First-principles data

Compound; Space group; System; Functional; Remark; Result
atomic O adsorbed on bare Rh(111); -; coverage 1.01 per nm²; r²SCAN+rVV10; -; "deformation energy of the surface 0.17 eV; adsorbate-surface interaction energy relative to the deformed fragments -5.24 eV; change in nonlocal dispersion energy on adsorption -0.11 eV; ZPE change on adsorption 0.08 eV; highest harmonic ν̃ of the adsorbate 529 cm⁻¹"
intergranular C in bcc Mo (Σ19 (116)[1-10] symmetric tilt boundary); -; GB solute coverage = 1.63 atoms nm⁻²; r2SCAN meta-GGA; this method missed its lab check; most negative segregation energy among the sites, from the most stable site in bulk Mo (negative = attractive) -2.50 eV
MeCHO adsorbed on amorphous SiO2 with 2.1 OSiMe3 and 2.1 OH per nm²; -; coverage 0.69 per nm², intact; rev-vdW-DF2//r²SCAN+rVV10; "not checked against measurements; distant slab atoms move, so it may depend on the cell's size; one small patch, and a learned potential made the glass; the surface is metastable, as it has a lower form; at best metastable, as a reacted form is lower in r2SCAN+rVV10"; electronic adsorption energy ΔE_ads, exothermic negative -0.53 eV
ZnInGaO4; R3m; Ba on Zn's site; r2SCAN meta-GGA; -; "unpaired electron count at charge +1 1; unpaired electron count at charge 0 0.0"
Ti adatom on a freestanding 2H-MoS2 monolayer; -; -; r²SCAN+rVV10; not checked against measurements; binding energy of the free neutral atom to the sheet (positive if bound) 3.07 eV
a-Si3N4 slab terminated by NH2 (4.3 nm⁻²) and NH (4.3 nm⁻²); -; reaction N-H* + Ru(EtCp)2 → N-Ru(EtCp)* + EtCpH (Ru(EtCp)2 = bis(ethylcyclopentadienyl)ruthenium), 1.16 nm² periodic slab, gas held at 10 Pa; transition-state theory on HSE06-D3(BJ)//r²SCAN+rVV10; "r2SCAN+rVV10 missed its lab check on sticking probabilities; a higher saddle may lie on the way; a lower path may exist; its edge-sharing tetrahedra may be unusually reactive; one patch of a glass that a learned potential made; the slab has a lower form"; "base-10 logarithm of the reverse rate coefficient in s⁻¹ at 250 °C 9.3; log10 of the reaction probability per surface collision at 250 °C -21.2"
amorphous Ga2O3; -; "O atom (bonded to 3 Ga; 2.38 Å from the defect) at interstitial H (charge -1; as a hydroxyl; nearest metals Ga at 2.4 Å, Ga at 2.4 Å, Ga at 2.8 Å, Ga at 3.0 Å and Ga at 3.3 Å)"; LAK on r²SCAN geometries; "such values missed their lab check; a learned potential made the glass; metals trap two of the electrons, and in HSE06 such forms are almost never as stable as charge +1; includes a lasting rearrangement of the glass"; ¹⁷O QCC (C_Q) 5.19 MHz
clean Co(0001) surface; -; "reaction SiMe2(NMe2)2 → C6H17N2Si* + H* (by C-H scission; SiMe2(NMe2)2 = bis(dimethylamino)dimethylsilane), supercell area of 0.84 nm²"; r²SCAN+rVV10; "this method missed its lab check on barriers; crowded by its periodic images"; "surface reaction barrier starting from the adsorbed state 0.67 eV; transition-state energy relative to the separated reactants -0.75 eV"
gas-phase dissociation SiMe(NC4H8) → Si(NC4H8) + CH3; -; ligand: pyrrolidino; CCSD(T)//ωB97X-D3(BJ); not checked against measurements; BDE at 0 K 3.07 eV
MnP-type NiSi; -; tin replacing silicon; RPBE; not checked against measurements; "P_min, lowest principal value of the elastic dipole tensor Pij (P > 0 for expansion) 9.3 eV; intermediate eigenvalue of the elastic dipole tensor (positive for lattice expansion) 10.2 eV; largest principal value of the elastic dipole tensor (positive for lattice expansion) 11.5 eV"
Si; -; carbon interstitial, charge -1, spin 1/2, about Cs symmetry, nucleus: C with 3 Si at 1.76 to 1.81 Å, part of the defect, 1.76 Å from the atom with the most spin; r²SCAN on HSE06 geometries; "rough, as it's sensitive to the k-mesh; in a test radical the isotropic part was over 25% off the all-electron value"; "carbon-13 contact hyperfine coupling 10.8 MHz; anisotropic ¹³C HFC A_aniso (A∥ = A_iso + 2A_aniso) 1.78 MHz"
amorphous GaZnO_x (Ga/Zn = 5/1); -; "Ga atom (bonded to 5 O; 3.37 Å from the defect) at an O vacancy holding two H (charge +2; as one H on metal and a hydroxyl; the missing O was bonded to 2 Ga and 2 Zn; nearest metals Ga at 1.8 Å, Zn at 2.2 Å, Ga at 2.3 Å, Zn at 2.5 Å and Ga at 3.2 Å)"; r2SCAN meta-GGA; "not checked against measurements; a learned potential made the glass; without the cell's charged background, about 0.2 eV higher per unit of positive charge; with the core hole its sign may differ"; "initial-state contribution to the Ga 1s binding energy shift from the average over Ga atoms in the defect-free film -0.24 eV; initial-state Ga 1s core-level binding energy shift relative to the same atom in the defect-free structure 0.09 eV"
amorphous HfO2 surface with a starting OH density of 6.7 nm⁻², of which 0.8 nm⁻² has been replaced by chlorine; -; reaction OH(surface) + 1/2 Cl2(g) → Cl(surface) + 1/2 O2(g) + 1/2 H2(g), cell area 1.20 nm²; rev-vdW-DF2//r²SCAN+rVV10; "not checked against measurements; one patch of a glass that a learned potential made"; average reaction energy from zero to this coverage 0.92 eV
hafnium-doped R3m InGaZnO4 with a dopant concentration of 3.1×10²¹ cm⁻³ (25% of the indium sites); -; crystalline, separate Ga and Zn layers, periodic dopants (q = 0), undoped r2SCAN cell, w/o SOC; LAK on r²SCAN geometries; the same calculation in HSE06 missed its lab check; "Burstein–Moss shift ΔEBM (undoped host, rigid bands, same electron concentration) 1.960 eV; optical effective mass for the same electron doping modeled by a rigid Fermi-level shift in the undoped host 0.646 m₀; unscreened free-carrier plasma energy from rigid filling of the undoped host's conduction bands to the same electron concentration 2.56 eV"
an O vacancy near the interface of amorphous HfO2 on amorphous InGa3Zn2O8; -; 6.3 Å into the amorphous InGa3Zn2O8 from interface 2, at a site bonded to 3 Ga + 1 Zn; r2SCAN meta-GGA; "one site in one model; shallow levels aren't counted; a nearby site is lower; a lower state of another sort isn't counted; a lower structure may be missing"; "stable defect charge at EF − EV = 0, with EV that of a-InGa3Zn2O8 2 e; stable charge q with the Fermi energy at the amorphous InGa3Zn2O8 conduction-band edge 0.00 e"
non-crystalline Al2O3 with 7.2 surface OH groups per square nanometer; -; reaction O-H* + Si3H8 → O-SiH(SiH3)2* + H2, 1.11 nm² periodic slab, gas held at 10 Pa; transition-state theory on HSE06-D3(BJ)//r²SCAN+rVV10; "r2SCAN+rVV10 missed its lab check on sticking probabilities; a higher saddle may lie on the way; one patch of a glass that a learned potential made; other bonds change too; the slab has a lower form"; "base-10 logarithm of the reverse rate coefficient in s⁻¹ at 250 °C 2.0; log10 of the reaction probability per surface collision at 250 °C -5.6"
amorphous In-Ga-Zn-O (In:Ga:Zn = 4:1:1); -; O atom (bonded to 3 In and 1 Zn at 1.99 to 2.40 Å), quenched sample no. 3, free of defects; r2SCAN meta-GGA; "such values missed their lab check; a learned potential made the glass"; "¹⁷O QCC (C_Q) -2.59 MHz; quadrupolar asymmetry 0.75"
gas-phase reaction TiMe4 + NH3 → TiMe3(NH2) + CH4; -; -; ωB97M(2)//PBE0-D3(BJ); "not checked against measurements; the barrier from the reactants' complex may be much higher"; ΔH‡ (298 K), one step, relative to separated reactants 52.4 kJ/mol
Cu substituting for W at the (112)[1-10] symmetric tilt grain boundary in C11b WSi2; -; one solute atom per 0.82 nm²; RPBE; not checked against measurements; segregation energy at the most stable site, relative to a substitutional site in bulk WSi2 (negative = favorable segregation) -0.37 eV
wurtzite GaN; P63mc; interstitial Ir, net spin 1 μB at charge 0 and 0 μB at charge -1; r²SCAN + one-dimensional multiphonon theory with HSE06 coupling; "from an extrapolated curve; other routes probably dominate; such values missed their lab check badly, and real capture can be far faster"; σp(T = 300 K) for direct multiphonon capture of a hole at a defect of charge -1 3.8e-22 cm²
gas-phase reaction Sn(OSiMe3)4 → Sn(OSiMe3)3 + OSiMe3; -; -; ωB97M(2)//PBE0-D3(BJ); not checked against measurements; ΔH_diss(298 K) of the bond 407.5 kJ/mol
GaN (wurtzite), Sr content 12.5% and Sn content 12.5% of cation sites; -; cell and ions relaxed to zero stress, single Ga36Sr6Sn6N48 SQS cell; r²SCAN+rVV10; -; volumetric mass density 5.996 g/cm3
solid Os(C6H8)(C6H6) (C6H8 has SMILES C1=CCCC=C1); -; molecular crystal, space group P212121, 4 formula units per primitive cell, hypothetical packing copied from the Ru analogue; PBE0-D4//rev-vdW-DF2; the same calculation in rev-vdW-DF2 missed its lab check on differences between like compounds; "ΔE_sub (static, no vibrations) 92.9 kJ/mol; approximate solid-to-gas enthalpy change at 298 K (static energy change − 2RT) 88.0 kJ/mol; dispersion component (D4) of the static energy of sublimation 102.6 kJ/mol"
NH2 adsorbed on a free monolayer of h-BN; -; coverage 0.74 per nm², intact; r²SCAN+rVV10; -; "deformation energy of the surface 0.00 eV; adsorbate preparation energy 0.00 eV; adsorbate-surface interaction energy relative to the deformed fragments -0.16 eV; change in nonlocal dispersion energy on adsorption -0.08 eV; ZPE change on adsorption 0.05 eV; highest harmonic ν̃ of the adsorbate 3446 cm⁻¹"
the aqueous reaction H2O + Si(OH)2(GeH3)2 → Si(OH)3(GeH3) + GeH4; -; undissociated molecules at 1 mol/L in pure water, no explicit solvent; PBE0-D3(BJ)/SMD//B3LYP-D4; checked against only a few measurements; Gibbs free energy of reaction at 25 °C -94.5 kJ/mol
bare Cu(111); -; reaction HfCl4 → HfCl3* + Cl* (dissociative adsorption), 0.88 nm² cell; transition-state theory on r²SCAN+rVV10; this method missed its lab check on barriers; "base-10 logarithm of the rate constant (s⁻¹) at 100 °C, with the adsorbed state as the initial state 11.2; base-10 logarithm of the rate constant (s⁻¹) at 200 °C, with the adsorbed state as the initial state 11.6; base-10 logarithm of the rate constant (s⁻¹) at 300 °C, with the adsorbed state as the initial state 11.8; base-10 logarithm of the rate constant (s⁻¹) at 400 °C, with the adsorbed state as the initial state 12.0"
(2×2)-O_hcp/Ru(0001) at θ_O = 0.25; -; C atom (bonded to 2 H, N and C) of intact adsorbed BuNH2, surface coverage 0.99 nm⁻²; RPBE ΔSCF on r²SCAN+rVV10 geometries; its lab check passed, but had no case like this; C 1s XPS peak position on a Fermi-referenced binding-energy scale calibrated with one measured line 285.64 eV
heavily doped SiGe (F-43m) with 3.7% substitution of Ge by Sn ([Sn] = 8.7×10²⁰ cm⁻³); -; ordered alloy, neutral dopants in a periodic supercell, undoped r2SCAN lattice parameters, without SOC; r2SCAN meta-GGA; not checked against measurements; "CBM-referenced L-valley energy of the dopant-free host 0.421 eV; change in L-valley energy upon doping, measured from the conduction band edge 0.015 eV"
TiSi2; Fddd; shear displacement by [010] across the (001) plane, slip between adjacent atomic layers 2.13 Å apart, cell setting with b < a < c; LDA on r²SCAN geometries; not checked against measurements; unstable stacking energy, atoms relaxed only perpendicular to the fault plane 2080 mJ/m²
amorphous In-Ga-Zn oxide (In:Ga:Zn = 1:3:6); -; "Ga atom (neighbours O at 1.83, 1.88 and 1.94 Å; H at 1.57 Å; nearest metal Zn at 3.04 Å; 1.57 Å from the defect) at an O vacancy holding one H (charge -1; as H on metal; the missing O was bonded to 1 Ga and 3 Zn; nearest metals Zn at 1.4 Å, Zn at 1.4 Å, Zn at 1.6 Å, Zn at 3.4 Å and Zn at 3.4 Å)"; r2SCAN meta-GGA; "not checked against measurements; a learned potential made the glass; metals trap two of the electrons, and in HSE06 such forms are almost never as stable as charge +1; without the cell's charged background, about 0.2 eV higher per unit of positive charge; with the core hole its sign may differ"; "initial-state contribution to the Ga 1s binding energy shift from the average over Ga atoms in the defect-free film 0.03 eV; initial-state Ga 1s core-level binding energy shift relative to the same atom in the defect-free structure -0.09 eV"
CaF2; Fm-3m; oxygen replacing fluorine, most favourable atomic arrangement for each defect charge; HSE06 hybrid DFT; "the supercell may bias an open shell's anisotropy; not checked against measurements"; "(0/-1) charge transition level above the VBM at -1.5% hydrostatic volume change 4.214 eV; (0/-1) charge transition level above the VBM at +1.5% hydrostatic volume change 4.155 eV; defect level (0/-1) above Ev with -2% biaxial strain in the (001) plane, in the energetically preferred orientation 4.222 eV; defect level (0/-1) above Ev with +2% biaxial strain in the (001) plane, in the energetically preferred orientation 4.098 eV; defect level E(0/-1) − Ev in the most stable orientation, uniaxially stressed along [110] to -1% strain 4.191 eV; defect level E(0/-1) − Ev in the most stable orientation, uniaxially stressed along [110] to +1% strain 4.174 eV"
splitting of CH2NH* into CH2* and NH* on the RuAl(100) surface with aluminum as the outermost layer; -; -; r²SCAN+rVV10//rev-vdW-DF2; not checked against measurements; ΔE_rxn (species adsorbed separately) 0.21 eV